Calculated properties

TASK run on a C vacancy near the interface of SiO2 on 4H-SiC(11-20), 6.9 Å into the 4H-SiC from interface 1, at a site bonded to 4 Si (remark: one site in one model; the same calculation in HSE06 missed its lab check) finished: defect level (+2/+1) above EV of 4H-SiC = 1.31 eV, defect level (+1/0) above EV of 4H-SiC = 1.35 eV, defect level (0/-2) above EV of 4H-SiC = 2.48 eV